DFT results

the reaction SiH4* + I* → SiH3* + HI* on Si-terminated Mo3Si(110) by harmonic transition-state theory on RPBE//rev-vdW-DF2 → log10 of the forward rate coefficient in s⁻¹ per surface site at 200 °C, for unit coverages of the reactants -3.1, log10 of the forward rate coefficient in s⁻¹ per surface site at 300 °C, for unit coverages of the reactants -0.1, log10 of the forward rate coefficient in s⁻¹ per surface site at 400 °C, for unit coverages of the reactants 2.1, log10 of the backward rate constant in site⁻¹ s⁻¹ at 300 °C and unit coverages 8.5
an isolated pair of neutral Mg and Pb atoms, lowest electronic state found, head-on collision, by centre-of-mass energy by scalar-relativistic PBE0 (remark: not checked against measurements) → closest-approach distance at 300 eV 0.811 angstrom, closest-approach distance at 1000 eV 0.566 angstrom, closest-approach distance at 3000 eV 0.3917 angstrom
bare Ru(0001) slab, TiBr4 adsorbed, slab cell with a surface area of 1.01 nm² by rev-vdW-DF2//r2SCAN+rVV10 (remark: this method missed its lab check on desorption; the adsorbed molecule has a nearly broken bond) → energy of molecular adsorption, with negative values meaning bound -3.80 eV
bilayer of WSSe (S-W-Se from the bottom) on WSe2 midway between AbA BaB and AbA CbC stacking, atomic planes listed from the bottom, A/B/C for anions, layers strained to share one in-plane unit cell by rev-vdW-DF2 (remark: not checked against measurements) → potential step (top vacuum minus bottom vacuum) 635.5 mV
gaseous IrMe(CO)2, name: dicarbonyl(methyl)iridium by binary-encounter-Bethe (BEB) theory on Hartree-Fock orbitals with an ωB97M-V threshold (remark: not checked against measurements; Hartree-Fock's electronic state may differ from DFT's) → total EI cross section (10 eV) 0.212 Å², total EI cross section (12 eV) 0.801 Å², total EI cross section (15 eV) 2.17 Å², total EI cross section (20 eV) 4.73 Å², total EI cross section (30 eV) 9.05 Å², total EI cross section (50 eV) 12.8 Å²
amorphous Si3N4 with 4.3 NH2 and 4.3 NH per nm², reaction Ru(dmbd)(CO)3 → Ru(dmbd)(CO)2* + CO (Ru(dmbd)(CO)3 = tricarbonyl(2,3-dimethylbutadiene)ruthenium) at a full inhibitor layer of acetylacetone (enol) (bound by Hacac + NH2* → C5H7O2* + NH3; 3.4 per nm²), less one molecule per cell,, 1.16 nm² cell, gas at 10 Pa by transition-state theory on optB88-vdW//r2SCAN+rVV10 (remark: not checked against measurements; a higher saddle may lie on the way; a spectator ligand has slipped on or left its metal; from a constrained structure, not a true saddle; its edge-sharing tetrahedra may be unusually reactive; one patch of a glass that a learned potential made; the constraint may raise the top; the slab has a lower form; the true top may be higher; with estimated vibrations) → log10 of the site-normalized net reaction rate in s⁻¹ at 150 °C, with competing channels neglected -33.1, log10 of the site-normalized net reaction rate in s⁻¹ at 250 °C, with competing channels neglected -26.9, log10 of the site-normalized net reaction rate in s⁻¹ at 350 °C, with competing channels neglected -22.6
gaseous W(CO)2(NH3), name: amminedicarbonyltungsten by ωB97X-D3(BJ) → shortest W–C bond length (central atom to ligand) 1.905 angstrom, center-to-ligand d$_{max}$(W–C) 1.949 angstrom, W–N interatomic distance 2.292 angstrom, θ_C-W-C 72 °, smallest carbon–tungsten–nitrogen angle 125 °, max. bond angle C-W-N 163 °
hydroxylated cubic bixbyite In$_2$O$_3$(111) with 3.4 bridging OH groups per nm², reaction O-H* + SnMe4 → O-SnMe3* + CH4 (first ligand exchange), lateral cell area of 1.78 nm² by r2SCAN+rVV10 → interatomic distance of the newly created Sn-O bond in the reaction product 2.06 angstrom
gas-phase DEA reaction TeOF$_3$ + e⁻ → TeF$_3$⁻ + O by B2GP-PLYP-D3(BJ)//ωB97X-D3(BJ) (remark: not checked against measurements) → thermodynamic energy threshold E$_{thr}$ at 0 K -0.16 eV
bare W(110) slab, bis(acetylacetonato)dioxomolybdenum adsorbed on a full inhibitor layer of aniline (bound by aniline → C6H6N* + ½ H2; 2.0 per nm²), slab cell with a surface area of 1.48 nm² by transition-state theory on rev-vdW-DF2//r2SCAN+rVV10 (remark: not checked against measurements; with estimated vibrations) → activation energy of non-dissociative desorption at 250 °C (Arrhenius) 4.12 eV, log10 of the first-order rate constant for molecular desorption in s⁻¹ at 150 °C -26.2, log10 of the first-order rate constant for molecular desorption in s⁻¹ at 250 °C -16.8, log10 of the first-order rate constant for molecular desorption in s⁻¹ at 350 °C -10.5
hydroxylated β-Ga$_2$O$_3$(010) surface (initially 5.8 terminal OH nm⁻² and 5.8 bridging OH nm⁻²) at an adsorbed HCl coverage of 5.8 nm⁻², A = 1.37 nm² per surface cell by rev-vdW-DF2//r2SCAN+rVV10 (remark: a rebuilt layer, which a real surface needn't reach) → ΔE$_{vac}$ vs. the unmodified surface (referenced to the potential deep in the slab) 0.28 eV
Si dangling bond (two Si and one O back bonds) near the interface of ZrO$_2$ on Si(001) with a SiO$_2$ interlayer, 0.6 Å beneath the top (001) surface of Si in contact with SiO$_2$, interface 1 by TASK (remark: one site in one model; the same calculation in HSE06 failed its lab check) → U_eff (q = 0) 1.09 eV
CH$_3$NH* ⟶ CH$_2$NH* + H* at the Ni-terminated (100) facet of δ-phase Ni$_2$Si (lattice constants b < a < c) by optB88-vdW//rev-vdW-DF2 (remark: not checked against measurements) → reaction energy with each species adsorbed separately 0.62 eV
amorphous Al$_2$O$_3$ film surface with an areal OH density of 7.2/nm², reaction [C5H9O2]* + MoO2Cl2 → Cl* + [C5H9O2]MoO2Cl at a full inhibitor layer of pivalic acid (bound by tBuCOOH + OH* → C5H9O2* + H2O; 3.6 per nm²), less one molecule per cell,, slab cell with a surface area of 1.11 nm² by rev-vdW-DF2//r2SCAN+rVV10 (remark: not checked against measurements; one patch of a glass that a learned potential made; the slab has a lower form) → net reaction energy with reactants and products at infinite separation 1.20 eV
bare monoclinic HfO2(-111), Si atom (in C3H9Si; bonded to 3 C, and to O of the surface) of the adsorbed product of the step SiMe3(NMe2) → SiMe3* + NMe2*, coverage 0.76 per nm² by HSE06 ΔSCF on r2SCAN+rVV10 geometries (remark: its lab check passed, but had no case like this; the product may have lower forms) → silicon 2p3/2 ionisation energy referred to the adsorbate-free surface's vacuum level after calibration against a single measured line 106.10 eV
gas-phase ion-pair formation e⁻ + tBu-dad → (CH3)2CNCHCHNC(CH3)3⁺ (rearranged) + CH3⁻ + e⁻, parent molecule: 1,4-di-tert-butyl-1,4-diazabutadiene by r2SCAN-D4//ωB97X-D3(BJ) (remark: not checked against measurements) → thermodynamic energy threshold E$_{thr}$ at 0 K 8.14 eV
Si(100)-(2×1):H with one H on each dimer atom, etch step (*Si)SiF3 + F(g) → *Si• + SiF4(g) (F• breaking the last Si-Si back bond; once the site has reacted with 2 HF), A = 1.18 nm² per surface cell by r2SCAN+rVV10 (remark: this method missed its lab check on barriers; its electronic state is in doubt; no saddle was found; semilocal DFT tends to lower or remove radicals' barriers) → max_(i<j) (E$_j$ − E$_i$) along the reaction path, including desorption 0.30 eV
NaCl-type lutetium monosulfide by HSE06 (remark: not checked against measurements) → spin-summed Fermi surface area 32.6 Å⁻², average Fermi velocity 11.5 ×10⁵ m/s, Fermi-level DOS per atom 0.380 states/(eV atom)
wz-AlN with a cation-site Lu concentration of 16.7%, (0001) film, +3% biaxial strain, one Al$_{40}$Lu$_8$N$_{48}$ SQS by r²SCAN (remark: not checked against measurements) → ε$_{11}$^S (static, ⊥ c) 9.20, static relative permittivity ε$_r$ along c at constant strain 11.92
gas-phase dissociative electron attachment e⁻ + GeHMeCl2 → GeMeCl2 + H⁻ by PBE0-D3(BJ)//ωB97X-D3(BJ) (remark: not checked against measurements) → thermodynamic energy threshold E$_{thr}$ at 0 K 2.68 eV
zinc blende aluminium antimonide, $\mathrm{C_{i}}$ center by DD-RSH-CAM (remark: a lower state may be missing; spin-orbit coupling matters here, and is left out; this method missed its lab check) → (0/+1) donor level above the valence band 0.26 eV, (0/+1) donor level below the conduction band 1.53 eV
bulk crystalline CuCl$_2$ (space group C2/m), etch reaction CuCl2(s) + 2 N2H4(g) → CuCl2(N2H4)2(g) by HSE06-D3(BJ)//r2SCAN+rVV10 (remark: only r2SCAN+rVV10 has a lab check's verdict) → overall reaction energy per removed atom -0.45 eV
amorphous oxide with a metal composition of In:Ga:Zn = 2:1:3, O atom (bonded to 1 In and 3 Zn; 3.51 Å from the defect) at an O vacancy (charge +2; the missing O was bonded to 2 In, 1 Ga and 1 Zn; nearest metals In at 2.2 Å, Ga at 2.3 Å, In at 2.3 Å, Zn at 2.9 Å and Zn at 3.4 Å) by LAK on r2SCAN geometries (remark: such values missed their lab check; a learned potential made the glass; includes a lasting rearrangement of the glass) → C_Q(¹⁷O) -1.69 MHz
an adlayer of N(CH3)2 on Al-terminated Al3Ta(110), 1.4 nm² cell by optB88-vdW//rev-vdW-DF2 (remark: not checked against measurements; lies above a mixture of thinner and denser layers in rev-vdW-DF2) → mean energy of formation per adspecies at a surface density of 5.0 nm⁻², relative to CH$_4$(g), NH$_3$(g) and H$_2$(g) 1.02 eV
gaseous CuCl(NH2), name: amidochlorocopper by ωB97M-V//ωB97X-D3(BJ) → N(2p) character of the attached electron's orbital at the anion's equilibrium geometry 44 %, Cu(3d) character of the attached electron's orbital at the anion's equilibrium geometry 43 %, Cu(4s) character of the attached electron's orbital at the anion's equilibrium geometry 5 %, Cl(3p) character of the attached electron's orbital at the anion's equilibrium geometry 4 %, r$_{rms}$ (added-electron orbital, anion at its optimized geometry) 1.6 angstrom
gaseous RuCl2(OH), name: dichloro(hydroxo)ruthenium by ωB97X-D3(BJ) (remark: a ground state's spin is unsure) → zero-point energy correction 0.417 eV, lowest harmonic vibrational wavenumber 60 cm⁻¹, maximum harmonic wavenumber ν̃_max 3852 cm⁻¹
gas-phase electron-impact dissociative ionization SiFCl$_2$I + e⁻ → Cl⁺ + SiFClI + 2e⁻ by B2GP-PLYP-D3(BJ)//ωB97X-D3(BJ) (remark: not checked against measurements) → thermodynamic energy threshold E$_{thr}$ at 0 K 17.47 eV
gas-phase electron-impact dissociative ionization TiOBr + e⁻ → O⁺ + TiBr + 2e⁻ by r2SCAN-D4//ωB97X-D3(BJ) (remark: not checked against measurements) → thermodynamic energy threshold E$_{thr}$ at 0 K 20.77 eV
amorphous ternary oxide containing indium and zinc in a mole ratio of 5 to 1, In atom (neighbours O at 2.10, 2.10, 2.15 and 2.19 Å; H at 1.87 Å; nearest metal Zn at 2.92 Å; 1.87 Å from the defect) at interstitial H (charge -1; as H on metal; nearest metals In at 1.9 Å, In at 2.0 Å, In at 2.2 Å, In at 3.2 Å and Zn at 3.3 Å) by LAK ΔSCF on r2SCAN geometries (remark: not checked against measurements; a learned potential made the glass; usually not the lowest form at this charge; without the cell's charged background, about 0.2 eV higher per unit of positive charge) → ΔE$_B$(In 3d) with respect to the pristine-film In average 0.19 eV
substitutional F at the O site in low-density amorphous InGaZnO$_4$ (ρ = 5.24 g/cm³), n-type limit (E$_F$ at the CBM), chemical potentials set by ½F$_2$ and ½O$_2$, original first shell of the O site: Ga at 1.82 Å, In at 2.15 and 2.19 Å by r²SCAN (remark: a learned potential made the glass; not checked against measurements; one site in one model) → formation energy in charge state +1 -1.07 eV
SiO$_2$(101) (α-cristobalite, 4.9 single SiOH/nm²), reaction OH* + BuSH → SBu* + H2O (BuSH = butanethiol), slab cell with a surface area of 1.63 nm² by HSE06-D3(BJ)//r2SCAN+rVV10 (remark: r2SCAN+rVV10 missed its lab check on barriers) → E$_a$ from the adsorbed state 1.56 eV, transition-state energy referenced to the reactants at infinite separation 0.79 eV
bond scission of adsorbed Mo(PF)F that gives Mo(PF)* and F* on molybdenum (110) by rev-vdW-DF2 → d(Mo–F) at the transition state for the bond being cleaved 3.03 angstrom, magnitude of the TS imaginary frequency with the slab atoms held fixed 72 cm⁻¹, net Bader charge of the adsorbate at the transition state -1.29 e, ΔZPE‡ (forward) -0.02 eV